Computed values

| Formula | System | Method | Remark | Result |
|---|---|---|---|---|
| O vacancy near the interface of SiO$_{2}$ on the polar faces of Al$_{0.25}$Ga$_{0.75}$N | 1.0 Å into the amorphous SiO2 from interface 1, the metal face, (0001), of Al0.25Ga0.75N against SiO2 | DFT-r2SCAN | one site in one model; shallow levels aren't counted; includes a wider rearrangement of the stack | stable charge with the Fermi level at the VBM of Al0.25Ga0.75N 2 e |
| V_Ga near the interface of Si$_{3}$N$_{4}$ on the polar faces of Al$_{0.25}$Ga$_{0.75}$N | 0.7 Å into the Al0.25Ga0.75N from interface 1, the metal face, (0001), of Al0.25Ga0.75N against Si3N4, at a site bonded to 4 N | DFT-r2SCAN | one site in one model; shallow levels aren't counted; includes a wider rearrangement of the stack | stable charge with the Fermi level at the VBM of Al0.25Ga0.75N 1 e; stable charge with the Fermi level at the CBM of Al0.25Ga0.75N -3 e |